Computed values

With LC-ωPBE-D3(BJ)/SMD//B3LYP-D4 with no outer waters, we obtain for C6H5N3 binding to [Cu(H2O)6]²⁺ in water (giving [Cu(C6H5N3)(H2O)5]²⁺ + H2O) (ligand, in any protonation state: benzotriazole) (remark: the same calculation in ωB97M-V/SMD missed its lab check; the method's mean absolute error on like measurements is 8.8 log units; a structure keeps a stray imaginary mode) a log10 of the complex formation constant at 25 °C of 4.2.

With harmonic transition-state theory on r2SCAN+rVV10//rev-vdW-DF2, we obtain for the reaction MoF6* + Si* → MoF5* + SiF* on Si-terminated tetragonal MoSi2(112) (remark: the same calculation in rev-vdW-DF2 missed its lab check on barriers; the surface itself rearranges; a lower path, on which other bonds change too, may exist; only an estimate, as no saddle converged) a base-10 logarithm of the per-site forward rate constant in s⁻¹ at 200 °C and unit coverages of -17.5, a base-10 logarithm of the per-site forward rate constant in s⁻¹ at 300 °C and unit coverages of -12.5, a base-10 logarithm of the per-site forward rate constant in s⁻¹ at 400 °C and unit coverages of -8.9 and a log₁₀(k_−1/s⁻¹), reverse step, per site with θ = 1 for each reacting adsorbate, T = 300 °C of -18.6.

Calculations on W in Im-3m, cubic (sheared along [11-1] on (112), cell otherwise free to relax) with RPBE yield a shear force per unit deformed area at 21% shear strain of 20.3 GPa, a shear force per unit deformed area at 24.5% shear strain of 21.9 GPa and a shear force per unit deformed area at 28% shear strain of 23.2 GPa.

Calculations on the gas-phase reaction CuCp2 → CuCp + Cp with a collision-limit estimate on PBE0-D3(BJ) (remark: not checked against measurements) yield a log₁₀ of the upper-bound high-pressure-limit rate coefficient in s⁻¹ at 200 °C of -4.5, a log₁₀ of the upper-bound high-pressure-limit rate coefficient in s⁻¹ at 300 °C of -0.5 and a log₁₀ of the upper-bound high-pressure-limit rate coefficient in s⁻¹ at 400 °C of 2.3.

Calculations on a Zn atom (bonded to 4 O; 2.53 Å from the defect) at interstitial H (charge -1; as a hydroxyl; nearest metals Ga at 2.3 Å, Zn at 2.4 Å, Zn at 2.5 Å, Zn at 2.5 Å and In at 3.1 Å) in non-crystalline In–Ga–Zn oxide with [In]:[Ga]:[Zn] = 1:1:2 with HSE06 on r2SCAN geometries (remark: such values missed their lab check; a learned potential made the glass; it may ionize in a larger cell; metals trap two of the electrons, and in HSE06 such forms are almost never as stable as charge +1; the sign means little, as η is near 1) yield a zinc-67 quadrupolar coupling C_Q of -36.2 MHz.

Calculations on a rutile-type TiO2–ZrO2 superlattice with (100) interfaces (1 and 1 cation planes in turn, stress-free, space group Cmc21, the ideal rutile cell's axes) with PBEsol (remark: the same calculation in r2SCAN+rVV10 missed its lab check; the cell is polar, so this may be a frozen ferroelectric's response; undoped rutile TiO2 comes out much too soft) yield a soft TO mode frequency for E ∥ a of 177 cm⁻¹, a soft-mode frequency ω_s in the b direction of 177 cm⁻¹, a soft-mode frequency ω_s in the c direction of 61 cm⁻¹, a soft-mode share of the a-axis lattice permittivity of 0.35, a fractional soft-mode contribution to ε_ion along b of 0.35 and a Δε_soft/ε_ion along c of 0.22.

With LC-ωPBE, we obtain for a Si dangling bond (backed by three Si, a centre of the Pb family) near the interface of Si2N2O on (001) silicon (0.8 Å into the Si from interface 1, total charge 0, reaction: Si• + H2 → Si-H + H) (remark: one path at one site in one model; the released atom ends up bonded, not free; an end point may not be fully relaxed; the same calculation in HSE06 missed its lab check) an activation energy of the forward reaction of 0.87 eV.

Calculations on an isolated neutral Ti–Xe atom pair (spin-polarized (unrestricted), lowest state found) with scalar-relativistic LDA (remark: unlike r2SCAN's) yield a number of unpaired electrons (n_α − n_β) at r = 0.3 Å of 2, a number of unpaired electrons (n_α − n_β) at r = 0.35 Å of 2, a number of unpaired electrons (n_α − n_β) at r = 1.5 Å of 2, a number of unpaired electrons (n_α − n_β) at r = 1.8 Å of 2 and a number of unpaired electrons (n_α − n_β) at r = 2 Å of 2.